DFT results

compound  symmetry  system  functional  result
δ-Pd$_{2}$Al$_{3}$  -  Pb incorporated on the Pd sublattice ($\mathrm{Pb_{Pd}}$), 3.57% Pb  MS-B86bl  N(E) within ~0.4 eV of E$_{F}$ 0.220 states/eV per atom
O4 Ti1 V1  I4$_{1}$md  F incorporated on the O sublattice ($\mathrm{F_{O}}$) (next to 1 Ti and 2 V), 1 in 24  DFT-PBEsol  N(E) within ~0.4 eV of E$_{F}$ 0.357 states/eV per atom; spin polarization near the Fermi level 83.40 %; net spin magnetic moment per cell 7 Bohr magnetons; largest on-site spin moment 1.034 Bohr magnetons
Ca3 La1 Pt8  P1  -  DFT (r2SCAN)  N(E) within ~0.4 eV of E$_{F}$ 0.567 states/eV per atom
Al4 Co1 Ir2  R$\bar{3}$m  neutral Ir antisite on the Al site ($\mathrm{Ir_{Al}}$) (13-fold site), 28-atom cell  DFT-PBEsol  N(E) within ~0.4 eV of E$_{F}$ 0.594 states/eV per atom